Calculated properties

[r²SCAN] rhombohedral Li4BaAs2 (R-3m): formation enthalpy = -1.01 eV atom⁻¹